## Sn<sub>4</sub>PbGeSi<sub>2</sub> (I-4, no. 82)
PET-OMat-S (machine-learned potential) results
E<sub>f</sub>: 0.2 eV per atom

## PdAuAgIn (P4<sub>2</sub>/mmc, no. 131)
r²SCAN results
density of states within about 0.2 eV of the Fermi energy: 0.344 states/eV per atom

## Rb2MnI4 (I4/mmm), -0.75% biaxial strain in the (001) plane
LDA results
net spin moment: 0.0 μB per atom

## BS (R3m, no. 160)
evGW@r2SCAN results
calculated E<sub>gap</sub>: 3.6 eV
measured: BS (rhombohedral (r-BS), R-3m): optical gap 3.1 eV (powder, absorption onset at 400 nm, p-type, UV-vis absorption)

## GaAl<sub>3</sub>As<sub>3</sub>Sb (P3m1, no. 156), +2.4% (0001) biaxial strain
PET-MAD-S 1.6 (machine-learned potential) results
remark: without LO-TO splitting
highest Γ-point phonon frequency: 367 cm-1

## Ta2Au (Fmmm)
r²SCAN results
density of states within about 0.2 eV of the Fermi energy: 0.572 states/eV per atom
mean Fermi speed: 5.504 10⁵ m/s

## TiNiCuAl (F-43m, no. 216), +1% (001) biaxial strain
LDA results
calculated E<sub>gap</sub>: 0.0 eV

## TaSn (P2<sub>1</sub>3, no. 198)
PET-OMat-S (machine-learned potential) results
volume: 20 Å³/atom

## VAsO<sub>5</sub> (P4/nmm, no. 129), cell parameters taken from VPO<sub>5</sub>
evGW0@r2SCAN results
calculated E<sub>gap</sub>: 4.5 eV

## TiMnRhGe (F-43m), +1.6% biaxial strain in the (001) plane, other dimensions held
r²SCAN results
remark: without LO-TO splitting
highest Γ-point phonon frequency: 260 cm-1

## LiHgI<sub>3</sub> (C2/m, no. 12)
HSE06+D3(BJ) results
E<sub>f</sub>: -1.0 eV per atom

## TiSe<sub>2</sub> (Pbcn, no. 60), -1.6% (001) biaxial strain
r²SCAN results
strain energy per atom: 4.445 meV/atom
average in-plane stress (σ<sub>xx</sub> + σ<sub>yy</sub>)/2 (tensile > 0): -2.066 GPa

## CoAg<sub>3</sub>Zn<sub>4</sub> (P4/mmm, no. 123)
r2SCAN-L results
density of states within about 0.2 eV of the Fermi energy: 0.306 states/eV per atom

## BaTa<sub>2</sub>O<sub>6</sub> (Pbam, no. 55)
N12 results
remark: doubtful
hole effective mass (harmonic mean over directions): 1.944 m₀

## Sr<sub>3</sub>Ti<sub>2</sub>PbO<sub>9</sub> (P-3m1, no. 164)
CAM-B3LYP results
calculated direct band gap: 7.449 eV

## Fe5Ga (C2/m), +2.4% uniaxial strain along [010]
HSE06 results
density of states within about 0.2 eV of the Fermi energy: 0.374 states/eV per atom
spin polarisation near the Fermi level: -40.68 %
largest single-site spin moment (m<sub>max</sub>): 3.078 μB
strain energy per atom: 5.155 meV/atom
stress along the uniaxial loading direction (positive for tension): 5.221 GPa